Task: estimate the DFT (r2SCAN) result for monoclinic ordered KSnAs0.5Sb0.25P0.25 in Cm.
Answer: mean distance d_avg of the 3 nearest atoms from the Sn site 2.756 Å

Q: What does HSE06+D3 give for monoclinic C3H9ClSn in P21/m?
A: The mean distance d_avg of the 3 nearest atoms from the Sn site is 2.125 Å.

Task: estimate the DFT (r2SCAN) result for monoclinic La3Sn4Ge2 in C2/m.
Answer: mean distance d_avg of the 3 nearest atoms from the Sn site 2.905 Å